Computed values

According to SCAN+rVV10, a substitutional Pt impurity at the Au site (14-fold site) in Ca3Au4Sn intermetallic (R-3m) (1 out of 16) (remark: doubtful: it includes the strain energy of another functional's geometry) has a substitution energy E_sub of 0.03 eV.